When Ru on Al's site in wurtzite AlN in P63mc (net spin 1 μB at charge +2 and 0 μB at charge +1) is calculated with DD-r2SCAN (remark: from an extrapolated curve; such barriers missed their lab check, and real ones can be far lower), the classical barrier for hole capture at charge state +1 (configuration-coordinate diagram) is 0.19 eV. We ran r2SCAN+rVV10//rev-vdW-DF2 on TiSi(110) in Pnma (outer planes as cut: Ti/Ti/Si/Si at depths of 0.0/0.5/0.9/1.2 Å, axes: 6.5 × 3.6 × 5.0 Å) (remark: not checked against measurements) and found that its surface energy per unit area (at mid-range chemical potentials) is 2.61 J/m². When a Pbcn TiO$_{2}$ (100) slab model (α-PbO$_{2}$ prototype, 5 cation layers, no substrate) (clean slab, indexed to a 4.5 × 5.5 × 4.9 Å bulk cell) is calculated with r2SCAN+rVV10 (remark: this method missed its lab check), the (d_1,2 − d$_{bulk}$)/d$_{bulk}$ for cation planes numbered from the surface (mean over both sides of the slab) is -1.3 % and the (d_2,3 − d$_{bulk}$)/d$_{bulk}$ for cation planes numbered from the surface (mean over both sides of the slab) is -0.5 %. When the 180° domain wall on (100) in polar orthorhombic (Pca21) Hf0.5Zr0.5O2 (with the tetragonal pattern kept and the polar layers shifted by half a cell, cations ordered in planes that alternate along a) is calculated with r2SCAN+rVV10 (remark: not checked against measurements), the computed energy gap (of a single domain, on the supercell's k-mesh) is 4.61 eV, the computed energy gap (with the walls, on the supercell's k-mesh) is 4.56 eV, the VBM shift relative to a single domain is 0.00 eV and the conduction band minimum relative to that of a single domain is -0.04 eV. We ran B2GP-PLYP-D3(BJ)//ωB97X-D3(BJ) on gaseous ZnH(OEt) (name: ethoxohydridozinc) (remark: not checked against measurements; the ion is at best metastable) and found that its adiabatic electron affinity is -0.13 eV and its vertical detachment energy of the anion is 0.80 eV. When a Si atom (bonded to 2 H, and to 2 Ru and 2 Al of the surface) of intact adsorbed SiH3 on bare RuAl(110) (coverage 1.00 per nm²) is calculated with r2SCAN+rVV10 (remark: partly dissociated, with a bond stretched by over 18%; at best metastable, as a reacted form is lower), the length of the Si–H bond is 1.49 angstrom, the shortest Si–Ru_surf bond distance is 2.58 angstrom, the maximum bond length r$_{max}$(Si–Ru_surf) is 2.65 angstrom, the Si(adsorbate)-Al(surface) bond distance is 2.60 angstrom and the perpendicular height above the outermost heavy atom of the adsorbate-free substrate is 1.9 angstrom. We ran r2SCAN+rVV10 on the reaction In(CH3)3(g) → In(CH3)2* + CH3* (dissociative adsorption; In(CH3)2 goes to the As atom and CH3 to the Al atom) at two bonded surface atoms (bare Al and bare As) on clean (110)-oriented AlAs surface (periodic surface cell, 1.36 nm²) and found that its zero-point correction to ΔE$_{rxn}$, from the separated reactants to the product is 0.05 eV. We ran rev-vdW-DF2//r2SCAN+rVV10 on a neutral As atom on Ge's site in Ge(111):H (periodic surface cell, 1.25 nm²) (remark: r2SCAN+rVV10 missed its lab check) and found that its segregation energy from the eighth atomic layer to the top atomic layer (negative if favourable) is 0.18 eV, its segregation energy from the eighth atomic layer to the second atomic layer (negative if favourable) is 0.10 eV, its segregation energy from the eighth atomic layer to the third atomic layer (negative if favourable) is 0.06 eV, its segregation energy from the eighth atomic layer to the fourth atomic layer (negative if favourable) is 0.04 eV and its segregation energy from the eighth atomic layer to the top atomic layer, with that site's H gone to the gas as ½ H2 (negative if favourable) is -0.92 eV. When Bi on Hf's site in HfSiO4 in I41/amd (in its lowest form at each charge) is calculated with DFT-HSE06 (remark: not checked against measurements), the shift of the defect formation energy on -1.5% hydrostatic volume change, q = +1, Fermi level pinned at the valence band maximum is 33 meV, the shift of the defect formation energy on +1.5% hydrostatic volume change, q = +1, Fermi level pinned at the valence band maximum is -34 meV, the strain-induced shift in formation energy under -2% in-plane biaxial strain on (001), q = +1, E$_{F}$ = E$_{VBM}$ is 2 meV, the strain-induced shift in formation energy under +2% in-plane biaxial strain on (001), q = +1, E$_{F}$ = E$_{VBM}$ is -11 meV, the ΔE$_{f}$ (q = +1, E$_{F}$ = E$_{VBM}$) at -1% strain under uniaxial stress along [100] is 3 meV and the ΔE$_{f}$ (q = +1, E$_{F}$ = E$_{VBM}$) at +1% strain under uniaxial stress along [100] is -2 meV. When a single Ru adatom on Mo(110) with Sn in a quarter of its top layer is calculated with transition-state theory on RPBE with r2SCAN+rVV10's prefactor (remark: not checked against measurements; the added element's arrangement is assumed; the prefactor is assumed, and may be tenfold off), the rate constant k$_{ex}$(25 °C) per path for exchange with a surface atom is 0.20 s⁻¹, the rate constant k$_{ex}$(100 °C) per path for exchange with a surface atom is 74 s⁻¹, the rate constant k$_{ex}$(250 °C) per path for exchange with a surface atom is 61000 s⁻¹ and the rate constant k$_{ex}$(400 °C) per path for exchange with a surface atom is 2.5e+06 s⁻¹. We ran RPBE on the iridium-rich antiphase boundary in CsCl-type IrAl lying on (1 1 1) with a phase shift of 1/2[1 $\bar{1}$ 1] (remark: not checked against measurements) and found that its antiphase boundary (APB) energy in equilibrium with elemental Al is 2.777 J/m². We ran DFT (LDA) on the antipolar Pbca phase of HfO$_{2}$ with 6.25% of the cations replaced by Y, another 3.12% by Ti and 1.56% of the O atoms removed for charge compensation (stress-free, Hf$_{29}$Y$_{2}$TiO$_{63}$ SQS supercell, one configuration) (remark: not checked against measurements) and found that its min(a$_{pc}$, b$_{pc}$, c$_{pc}$) is 4.975 angstrom, its intermediate pseudocubic lattice parameter is 5.004 angstrom and its long-axis lattice parameter of the pseudocubic cell is 5.184 angstrom. When a C vacancy with N in place of Si beside it near the interface of SiO2 on the polar faces of 4H-SiC (Si-face (0001) 4H-SiC under study at interface 1 with SiO$_{2}$, defect depth 3.8 Å in the 4H-SiC) is calculated with DFT-r2SCAN (remark: one site in one model; the defect moves or rebonds away from this site; includes a wider rearrangement of the stack; a broken-symmetry spin state; the same calculation in HSE06 missed its lab check), the ε(0/-1) − E$_{VBM}$, 4H-SiC is 1.10 eV. When the reaction Al(Me-amd)(CH3)* → Al(Me-amd)* + CH3* on Rh(111) (Me-amd: N,N'-dimethylacetamidinate) is calculated with RPBE//rev-vdW-DF2 (remark: no saddle, as the path falls straight to the products; the top lies below the separated reactants or products), the energy of the highest point on the proposed path relative to the adsorbed reactant is -0.10 eV. When a Pca2_1 ZrO$_{2}$ (011) slab in vacuum (8 cation layers) (c as polar axis, N and F replacing O on the (+) and (−) surfaces respectively, 1 each per 38 Å² cell) is calculated with HSE06 on r2SCAN+rVV10 geometries (remark: not checked against measurements), the surface energy per unit area (mean of both faces, relative to the crystal and free HF and NH3 and H2O at 0 K) is 1.58 J/m², the energy relative to the bulk monoclinic (P21/c) phase and free HF and NH3 and H2O at 0 K is 530.1 meV per cation, the energy of the uncleaved crystal above the bulk monoclinic phase (space group P21/c) is 62.7 meV per cation and the difference in vacuum energy level, positively poled face minus negatively poled face is 0.02 eV. We ran DFT-r2SCAN on the H interstitial (H$_{i}$) in 2H-WS$_{2}$ (2H polytype, at the measured lattice, charge -1, Cs symmetry, local vibrational mode: the 3rd highest of 4, a bend or wag of H across its bond to S) and found that its harmonic wavenumber is 705 1/cm, its harmonic wavenumber with deuterium substituted for the hydrogen atom of the defect is 509 1/cm and its ω$_{harm}$ (³²S → ³⁴S, one atom 1.48 Å from the defect H) is 705 1/cm.